Simulation summary

1. bare θ-TaN(0001), ending in Ta, surface Ta atom (bonded to 3 N, and to C of the adsorbate; level with the adsorbate-free surface's top heavy atom) beside reacted HCOOH (split into CH2O (on Ta) and O (on Ta)), adsorbed at a surface density of 1.12 × 10¹⁴ per cm²: PBEsol ΔSCF on r²SCAN+rVV10 geometries (remark: its lab check passed, but had no case like this; the surface is metastable, as it has a lower form; other products may be lower) ΔEB(Ta 4f7/2) relative to the substrate line -0.89 eV
2. amorphous Ta₂O₅ with 4.7 OH groups/nm², Ta atom (in C8H24N4Ta; bonded to 4 N, and to 2 O of the surface) of the adsorbed product of the step O-H* + Ta(NMe2)5 → O-Ta(NMe2)4* + HNMe2, adsorbed at a surface density of 0.79 × 10¹⁴ per cm²: PBEsol ΔSCF on r²SCAN+rVV10 geometries (remark: its lab check passed, but had no case like this; one small patch, and a learned potential made the glass; the surface is metastable, as it has a lower form; the product may have lower forms; less sure for a transition metal in a compound) ΔEB(Ta 4f7/2) relative to the substrate line -1.66 eV
3. 2×1-reconstructed Ge(100) slab with both atoms of every dimer singly H-terminated, Ta atom (in C8H24N4Ta; bonded to 4 N, and to Ge of the surface) of the adsorbed product of the step Ge-H* + Ta(NMe2)5 → Ge-Ta(NMe2)4* + HNMe2, adsorbed at a surface density of 0.78 × 10¹⁴ per cm²: HSE06 ΔSCF on r²SCAN+rVV10 geometries (remark: not checked against measurements; the product may have lower forms; less sure, as electrons probably drifted into a level that the hole pulls down; less sure for a transition metal in a compound) Ta 4f7/2 binding energy shift with respect to the Ta atom bonded to 5 N in Ta(NMe2)5 vapour 0.35 eV
4. Ir(111) (clean surface), Ta atom (bonded to 5 F, and to Ir of the surface) of intact adsorbed TaF5, adsorbed at a surface density of 0.98 × 10¹⁴ per cm²: PBEsol ΔSCF on r²SCAN+rVV10 geometries (remark: not checked against measurements; less sure for a transition metal in a compound) Ta 4f7/2 BE shift from Ta with 5 bonded F neighbors in TaF₅ vapor (WF of the adsorbate-free surface added) -4.03 eV
5. amorphous SiO₂ with 4.1 OH groups/nm², Ta atom (in C6H18N3Ta; bonded to 3 N, and to 2 O of the surface) of the adsorbed product of the step O-H* + O-Ta(NMe2)4* → (O)2Ta(NMe2)3* + HNMe2 (earlier: Ta(NMe2)5 binds at O-H and loses NMe2 as HNMe2), adsorbed at a surface density of 0.69 × 10¹⁴ per cm²: r²SCAN ΔSCF on r²SCAN+rVV10 geometries (remark: not checked against measurements; one small patch, and a learned potential made the glass; the surface is metastable, as it has a lower form; the product may have lower forms; less sure for a transition metal in a compound) Ta 4f7/2 binding energy shift with respect to the Ta atom bonded to 5 N in Ta(NMe2)5 vapour 1.19 eV, initial-state part of the Ta 4f7/2 shift (relative to Ta bonded to 5 N in gaseous Ta(NMe2)5) 1.54 eV, final-state (screening) part of the Ta 4f7/2 shift (relative to Ta bonded to 5 N in gaseous Ta(NMe2)5) -0.35 eV
6. F/a-HfO₂ at 6.7 F atoms nm⁻², Ta atom (bonded to 5 Cl, and to F of the surface) of intact adsorbed TaCl5, adsorbed at a surface density of 0.84 × 10¹⁴ per cm²: PBEsol ΔSCF on r²SCAN+rVV10 geometries (remark: not checked against measurements; one small patch, and a learned potential made the glass; the surface is metastable, as it has a lower form; less sure, as electrons probably drifted into a level that the hole pulls down; less sure for a transition metal in a compound) EB(Ta 4f7/2) − EB(Ta 4f7/2 of Ta bonded to 5 Cl in gas-phase TaCl₅) -0.40 eV